DFT results

α-quartz SiO2, As atom occupying a Si lattice site (AsSi), lowest-energy configuration for each charge state by r²SCAN (remark: not checked against measurements) -> relaxation volume in charge state +1 with the Fermi level at the valence band maximum -6.5 Å3, relaxation volume (charge state +1, electron reservoir at the CBM) 8.4 Å3, rate of change of the formation energy with equibiaxial tensile strain in (001), charge +1, Fermi level at the top of the valence band 38 meV/%, rate of change of the formation energy with uniaxial-stress tensile strain along [100], q = +1, Fermi energy at the valence band edge, lowest value over orientations 10 meV/%, max. dE_f/dε over orientations (uniaxial stress ∥ [100], tensile ε > 0, q = +1, EF = E_VBM) 19 meV/%
cubic ZrN, vanadium atom occupying a Zr lattice site by PBEsol (remark: not checked against measurements) -> trace of the relaxation volume tensor -5.2 Å3, local moment of the impurity atom 1.2 μB, defect-induced change in total magnetic moment 1.2 μB, dE_f/dε for biaxial strain in the (001) plane, tension positive 140 meV/%, strain derivative of the defect formation energy under uniaxial tension along [100] 59 meV/%
4H-SiC, Co interstitial (Co(i)), most stable configuration on the diffusion path by r²SCAN (remark: not checked against measurements) -> relaxation volume in charge state +1 with the Fermi level at the valence band maximum 8.1 Å3, relaxation volume (charge state +1, electron reservoir at the CBM) 8.5 Å3
HfSiO4 in I41/amd, B atom occupying a Si lattice site (BSi), lowest-energy configuration for each charge state by DD-r²SCAN (remark: not checked against measurements) -> relaxation volume in charge state -1 with the Fermi level at the valence band maximum -6.2 Å3, relaxation volume (charge state -1, electron reservoir at the CBM) -10.1 Å3, rate of change of the formation energy with equibiaxial tensile strain in (001), charge -1, Fermi level at the top of the valence band 88 meV/%, ∂E_form/∂ε for [100] uniaxial loading with free lateral relaxation, tensile strain positive, charge -1, Fermi energy at the VBM 42 meV/%
β-Si3N4 in P63/m, C on Si's site next to interstitial O, in its lowest form at each charge by HSE06 (remark: not checked against measurements) -> relaxation volume in charge state -2 with the Fermi level at the valence band maximum 3.3 Å3, relaxation volume (charge state -2, electron reservoir at the CBM) -1.2 Å3, rate of change of the formation energy with equibiaxial tensile strain in (001), charge -2, Fermi level at the top of the valence band -125 meV/%, rate of change of the formation energy with uniaxial-stress tensile strain along [100], q = -2, Fermi energy at the valence band edge, lowest value over orientations -94 meV/%, max. dE_f/dε over orientations (uniaxial stress ∥ [100], tensile ε > 0, q = -2, EF = E_VBM) -5 meV/%
diamond-cubic Ge in Fd-3m, Cr substitutional (CrGe), lowest-energy configuration for each charge state by r²SCAN -> relaxation volume in charge state -2 with the Fermi level at the valence band maximum 7.3 Å3, relaxation volume (charge state -2, electron reservoir at the CBM) -7.6 Å3, minimum dE_f/dε over defect orientations for biaxial tensile strain in the (001) plane, q = -2, EF at the VBM -108 meV/%, upper bound over defect orientations of the formation energy change per unit tensile biaxial strain in the (001) plane, charge -2, Fermi level at VBM -10 meV/%, rate of change of the formation energy with uniaxial-stress tensile strain along [110], q = -2, Fermi energy at the valence band edge, lowest value over orientations -53 meV/%, max. dE_f/dε over orientations (uniaxial stress ∥ [110], tensile ε > 0, q = -2, EF = E_VBM) -5 meV/%
bcc Ta, Sn–vacancy pair (VTa–SnTa), most stable configuration on the diffusion path by r²SCAN (remark: a rival form or path lies close; the same calculation in PBEsol missed its lab check) -> trace of the relaxation volume tensor -5.4 Å3
α-MoSi2, Mn atom occupying a Mo lattice site (MnMo) by r²SCAN (remark: not checked against measurements) -> trace of the relaxation volume tensor -4.4 Å3, local moment of the impurity atom 1.4 μB, defect-induced change in total magnetic moment 1.1 μB, dE_f/dε for biaxial strain in the (001) plane, tension positive 75 meV/%, strain derivative of the defect formation energy under uniaxial tension along [100] 29 meV/%